DFT results

ωB97M-V/SMD//B3LYP-D4 run on the aqueous cleavage of the Si-Si bond of SiH-Si at a corner of a ten-atom cage cut from silicon and capped with H, as on a (111) face (a cluster model of silicon) by water, 3 further explicit waters, in pure water, associative path (remark: this method missed its lab check) finished: electronic energy of the reactant complex relative to the separated reactants = -21.9 kJ/mol, electronic energy of the first transition state relative to the separated reactants (Si-O forms and 2 H transfers) = 69.2 kJ/mol, electronic energy of the first intermediate relative to the separated reactants (adduct) = 67.8 kJ/mol, electronic energy of the second transition state relative to the separated reactants (Si-Si breaks) = 95.6 kJ/mol, electronic energy of the second intermediate relative to the separated reactants (with the bond broken and a new group on the center) = 89.4 kJ/mol, electronic energy of the third transition state relative to the separated reactants (2 H transfers) = 101.0 kJ/mol
ωB97M-V/SMD//B3LYP-D4 run on breaking of the Si-Si dimer bond of Si(OH)-Si by HF2⁻ in aqueous solution (silicon modeled as a nine-atom Si(100) cage, terminated with H), 3 additional explicit water molecules, 1 M etchant, associative mechanism (remark: this method missed its lab check) finished: electronic energy of the reactant complex relative to the separated reactants = -46.3 kJ/mol, electronic energy of the first transition state relative to the separated reactants (Si-F forms and 2 H transfers) = -15.0 kJ/mol, electronic energy of the first intermediate relative to the separated reactants (adduct) = -31.0 kJ/mol, electronic energy of the second transition state relative to the separated reactants (Si-Si breaks) = -26.4 kJ/mol, electronic energy of the second intermediate relative to the separated reactants (with the bond broken and a new group on the center) = -32.5 kJ/mol, electronic energy of the third transition state relative to the separated reactants (H transfer) = -1.8 kJ/mol
ωB97M-V/SMD//B3LYP-D4 run on the aqueous oxidation of the Ge-H bond of GeH(SiH3)(OH)-H (a cluster model of SiGe) by HO2⁻, 3 further explicit waters, etchant at 1 mol/L, multistep oxidation (remark: this method missed its lab check) finished: electronic energy of the reactant complex relative to the separated reactants = -35.4 kJ/mol, electronic energy of the intermediate relative to the separated reactants (adduct) = -40.6 kJ/mol, electronic energy of the product complex relative to the separated reactants = -419.4 kJ/mol
ωB97M-V/SMD//B3LYP-D4 run on oxidation of the Si-Si linkage in Si(SiH3)F2-SiH3 (a molecular model of silicon) in aqueous media with Cl2 as the oxidant, 3 more waters included explicitly, 1 mol dm⁻³ etchant, oxidation proceeds stepwise (remark: this method missed its lab check) finished: electronic energy of the reactant complex relative to the separated reactants = -34.7 kJ/mol, electronic energy of the first transition state relative to the separated reactants (Si-O forms and H transfer) = -3.2 kJ/mol, electronic energy of the intermediate relative to the separated reactants (adduct) = -29.3 kJ/mol, electronic energy of the second transition state relative to the separated reactants (Si-Cl forms, Si-Si breaks and Cl-Cl breaks) = -4.6 kJ/mol, electronic energy of the product complex relative to the separated reactants = -477.2 kJ/mol
ωB97M-V/SMD//B3LYP-D4 run on aqueous cleavage of the Ge-S bond of Ge(OH)3-SGeH3 (a cluster model of sulfur-passivated germanium) by H3PO4, 3 additional explicit water molecules, 1 M etchant, associative mechanism (remark: this method missed its lab check) finished: electronic energy of the reactant complex relative to the separated reactants = -46.0 kJ/mol, electronic energy of the first transition state relative to the separated reactants (Ge-O forms and H transfer) = -8.8 kJ/mol, electronic energy of the intermediate relative to the separated reactants (adduct) = -53.7 kJ/mol, electronic energy of the second transition state relative to the separated reactants (Ge-S breaks and H transfer) = 20.5 kJ/mol, electronic energy of the product complex relative to the separated reactants = -27.2 kJ/mol
ωB97M-V/SMD//B3LYP-D4 run on Si–N bond scission by water in the aqueous phase for silicon oxynitride modeled as the Si(OSiH3)2(OH)-NHSiH3 cluster, 3 additional explicit water molecules, pure water, associative mechanism (remark: this method missed its lab check) finished: electronic energy of the reactant complex relative to the separated reactants = -34.2 kJ/mol, electronic energy of the first transition state relative to the separated reactants (Si-O forms) = -7.7 kJ/mol, electronic energy of the first intermediate relative to the separated reactants (adduct) = -11.7 kJ/mol, electronic energy of the second transition state relative to the separated reactants (H transfer) = 21.2 kJ/mol, electronic energy of the second intermediate relative to the separated reactants (adduct) = 9.5 kJ/mol, electronic energy of the third transition state relative to the separated reactants (H transfer) = 11.8 kJ/mol
ωB97M-V/SMD//B3LYP-D4 run on Nb-N bond breaking by aqueous H3PO4 etchant on surface-oxidized Nb nitride (surface cluster model NbO(OH)2-NHNbO(OH)2), 3 extra explicit H2O, [etchant] = 1 M, incoming ligand coordinates to the metal first (remark: this method missed its lab check; includes the metal's uptake of water; the metal may hold too few waters; forms with a further bridge, which can be much lower, were left out) finished: electronic energy of the reactant complex relative to the separated reactants = -116.1 kJ/mol, electronic energy of the first transition state relative to the separated reactants (Nb-O forms) = -107.6 kJ/mol, electronic energy of the first intermediate relative to the separated reactants (with the bond whole and a new group other than water on the metal) = -129.6 kJ/mol, electronic energy of the second transition state relative to the separated reactants (H transfer) = -118.4 kJ/mol, electronic energy of the second intermediate relative to the separated reactants (with the bond whole and a new group other than water on the metal) = -177.1 kJ/mol, electronic energy of the third transition state relative to the separated reactants (Nb-O forms) = -164.0 kJ/mol
ωB97M-V/SMD//B3LYP-D4 run on breaking of the Ge-Sn bond in a cluster model of GeSn, GeF3-SnH3, on reaction with F⁻ in the aqueous phase, 3 additional explicit water molecules, 1 M etchant, associative mechanism (remark: this method missed its lab check) finished: electronic energy of the reactant complex relative to the separated reactants = -26.3 kJ/mol, electronic energy of the first intermediate relative to the separated reactants (adduct) = -74.8 kJ/mol, electronic energy of the second transition state relative to the separated reactants (Ge-O forms) = -58.6 kJ/mol, electronic energy of the second intermediate relative to the separated reactants (adduct) = -65.4 kJ/mol, electronic energy of the third transition state relative to the separated reactants (Ge-Sn breaks) = 38.7 kJ/mol, electronic energy of the third intermediate relative to the separated reactants (with the bond broken and a new group on the center) = 37.4 kJ/mol
ωB97M-V/SMD//B3LYP-D4 run on aqueous cleavage of the Ge-S bond of Ge(OH)3-SGeH3 (a cluster model of sulfur-passivated germanium) by HF, 3 additional explicit water molecules, 1 M etchant, associative mechanism (remark: this method missed its lab check) finished: electronic energy of the reactant complex relative to the separated reactants = -35.2 kJ/mol, electronic energy of the first transition state relative to the separated reactants (Ge-F forms) = 3.7 kJ/mol, electronic energy of the intermediate relative to the separated reactants (adduct) = -50.1 kJ/mol, electronic energy of the second transition state relative to the separated reactants (Ge-S breaks and 2 H transfers) = 39.9 kJ/mol, electronic energy of the product complex relative to the separated reactants = -22.9 kJ/mol
ωB97M-V/SMD//B3LYP-D4 run on HF2⁻ attack on a SiF3-OSiH3 cluster representing SiO2 with Si–O bond rupture in aqueous medium, 3 additional explicit water molecules, 1 M etchant, associative mechanism (remark: this method missed its lab check) finished: electronic energy of the reactant complex relative to the separated reactants = -24.6 kJ/mol, electronic energy of the first transition state relative to the separated reactants (Si-F forms and H transfer) = -38.0 kJ/mol, electronic energy of the first intermediate relative to the separated reactants (adduct) = -86.9 kJ/mol, electronic energy of the second transition state relative to the separated reactants (Si-F forms and 2 H transfers) = -70.3 kJ/mol, electronic energy of the second intermediate relative to the separated reactants (adduct) = -112.7 kJ/mol, electronic energy of the third transition state relative to the separated reactants (H transfer) = -114.0 kJ/mol
ωB97M-V/SMD//B3LYP-D4 run on Zn-O bond cleavage in Zn(OH)(H2O)2-OSn(OH)3 (a cluster model for In, Ga, Zn or Sn oxides such as IGZO or ITO) by aqueous H3PO4, 3 extra explicit H2O, [etchant] = 1 M, incoming ligand coordinates to the metal first (remark: this method missed its lab check; includes the metal's uptake of water; the metal may hold too few waters; forms with a further bridge, which can be much lower, were left out) finished: electronic energy of the reactant complex relative to the separated reactants = -188.3 kJ/mol, electronic energy of the first transition state relative to the separated reactants (Zn-O forms) = -182.8 kJ/mol, electronic energy of the intermediate relative to the separated reactants (with the bond whole and a new group other than water on the metal) = -205.0 kJ/mol, electronic energy of the second transition state relative to the separated reactants (Zn-O breaks) = -188.4 kJ/mol, electronic energy of the product complex relative to the separated reactants = -188.9 kJ/mol
ωB97M-V/SMD//B3LYP-D4 run on wet-chemical oxidation of the Ge-Si bond in native-oxide-capped SiGe (Ge(OSiH3)2(SiH3)-SiH3 cluster) by aqueous PAA (peracetic acid), 3 more waters included explicitly, 1 mol dm⁻³ etchant, oxidation proceeds stepwise (remark: this method missed its lab check) finished: electronic energy of the reactant complex relative to the separated reactants = -44.7 kJ/mol, electronic energy of the first transition state relative to the separated reactants (Ge-O forms and 3 H transfers) = 6.1 kJ/mol, electronic energy of the first intermediate relative to the separated reactants (adduct) = -8.6 kJ/mol, electronic energy of the second transition state relative to the separated reactants (Si-O forms and Ge-O breaks) = 12.3 kJ/mol, electronic energy of the second intermediate relative to the separated reactants (with the bond whole) = -0.4 kJ/mol, electronic energy of the third transition state relative to the separated reactants (Ge-O forms, Ge-Si breaks, O-O breaks and H transfer) = 16.3 kJ/mol